First-principles data

When off-center F on Ti's site in Al3Ti (space group I4/mmm) (D022 structure) is calculated with RPBE (remark: not checked against measurements), the formation energy relative to the most stable F site in the extreme Al-rich limit, where a native defect has zero formation energy is 0.00 eV, the formation energy relative to the most stable F site in the extreme Ti-rich limit, where a native defect has zero formation energy is 0.63 eV and the formation energy relative to the most stable F site, at the midpoint of the chemical potential range is 0.00 eV.